Calculated properties

thallium vanadium sulfide (Tl3VS4) (I-43m, #217)
functional: PBEsol
static permittivity: 22

ZrNi6Si4 (P-6m2, #187)
functional: r²SCAN
remark: without LO-TO splitting
top optical phonon: 428 cm-1

ordered Al0.5Ga0.5As0.5Sb0.5 (Cc, #9)
functional: HSE06
energy of formation: -0.4 eV/atom

Mg2YIr2 (I4/mmm, #139), on the lattice of Mg2YFe2
functional: HSE06
computed band gap: 0.0 eV